Formula	Case	Theory	Remark	Core-level C 1s binding-energy shift (relative to C bonded to H, O and C in gaseous benzaldehyde) [eV]
(101) surface of α-cristobalite SiO$_2$ with a single-silanol density of 4.9 nm⁻²	C atom (in a molecule with no bond to the surface; bonded to H, O and C) of intact adsorbed benzaldehyde, areal coverage of 0.61 per square nanometer	HSE06 ΔSCF on r2SCAN+rVV10 geometries	not checked against measurements; less sure, as electrons probably drifted into a level that the hole pulls down	0.29